Simulation summary

crystal	space group	case	method	result
Cu5Co13Y6	P-3m1, no. 164	-	r2SCAN meta-GGA	crystal density 7.54 g cm⁻³; energy relative to competing phases 29 meV per atom; E_coh per atom 4.53 eV atom⁻¹; electronic DOS g(EF) 0.45 per eV per atom
CuAlTe4	P21/c	no spin	r2SCAN+rVV10	mean atomic volume 30 A^3/atom
Ir2AgO5	Pmma, no. 51	-	r2SCAN meta-GGA	crystal density 10.11 g cm⁻³; E_coh per atom 4.65 eV atom⁻¹; electronic DOS g(EF) 0.464 per eV per atom
V3Mn	R-3m	-	r2SCAN meta-GGA	elastic shear modulus 91 GPa; Young's modulus 211 GPa
TaCuF8	P21/m, no. 11	-	r2SCAN+rVV10	maximum on-site magnetic moment 1.21 Bohr magnetons; saturation magnetisation μ_0M_s 0.00 T; FM stabilisation energy against the most favourable competing order -33 meV per magnetic atom
MnRh2O5H	P-6m2	-	r2SCAN+rVV10	formation energy -1.3 eV atom⁻¹
InCoCuO4	P1, no. 1	-	r2SCAN+U	mean atomic volume 11 A^3/atom
SnCu4O4	P1, no. 1	-	r2SCAN+rVV10	mean atomic volume 11 A^3/atom